Computed values

[DFT (LDA)] RbTaSBr4 [C2, no. 5], neutral oxygen interstitial, pure-element reservoirs, 28-atom supercell (remark: doubtful: it includes the strain energy of another functional's geometry): defect formation enthalpy ΔH_f = -1.94 eV
[hybrid DFT (HSE06)] Cu4BiP10 [R3m, no. 160], neutral oxygen interstitial, pure-element reservoirs, 30-atom supercell (remark: doubtful: it includes the strain energy of another functional's geometry): defect formation enthalpy ΔH_f = -1.96 eV
[DFT (PBEsol)] SrPt2ZnIn [I-4m2], neutral Pt-on-In antisite, 25-atom cell, from the pure elements: defect formation enthalpy ΔH_f = 0.72 eV
[DFT (LDA)] ScGeSb3Te7 [P3m1, no. 156], neutral germanium-on-tellurium antisite (site 2 of 7), pure-element reservoirs, 36-atom supercell (remark: doubtful: it includes the strain energy of another functional's geometry): defect formation enthalpy ΔH_f = 1.43 eV
[r2SCAN+D3(BJ)] PdSnS4 [C2/m, no. 12], neutral sulfur interstitial, pure-element reservoirs, 36-atom supercell: defect formation enthalpy ΔH_f = 1.59 eV
[PET-MAD-S 1.6 (machine-learned potential)] Zr4AlC2Sb [P-6m2, no. 187], neutral vacancy on the zirconium sublattice (site 2 of 2), pure-element reservoirs, 32-atom supercell: defect formation enthalpy ΔH_f = 5.05 eV
[DFT (LDA)] Ca2Zn2SiGe [P-6m2], neutral Ca vacancy, 24-atom cell, from the pure elements (remark: doubtful: it includes the strain energy of another functional's geometry): defect formation enthalpy ΔH_f = 3.60 eV
[SevenNet-l3i5 (machine-learned potential)] Cr3Al4 [I4/mmm, no. 139], neutral vacancy on the chromium sublattice (8-fold site), Cr-rich case, periodic cell with 35 atoms: defect formation enthalpy ΔH_f = 0.05 eV
[DFT (LDA)] CsSc2F7 [Cmmm, no. 65], neutral fluorine interstitial, pure-element reservoirs, 30-atom supercell (remark: doubtful: it includes the strain energy of another functional's geometry): defect formation enthalpy ΔH_f = 0.27 eV
[optPBE-vdW] BaCuSn [P63/mmc], neutral Ba vacancy, 24-atom cell, from the pure elements (remark: doubtful: it includes the strain energy of another functional's geometry): defect formation enthalpy ΔH_f = 3.32 eV
[DFT (PBEsol)] Fe11Co2Pt2Ni [Pmm2, no. 25], neutral vacancy on the cobalt sublattice (site 1 of 2), pure-element reservoirs, 32-atom supercell: defect formation enthalpy ΔH_f = 1.57 eV
[r2SCAN-L] TaWMoSi6 [I4mm, no. 107], neutral vacancy on the silicon sublattice (next to 1 Mo, 5 Si and 4 W), pure-element reservoirs, 36-atom supercell (remark: doubtful: it includes the strain energy of another functional's geometry): defect formation enthalpy ΔH_f = 2.41 eV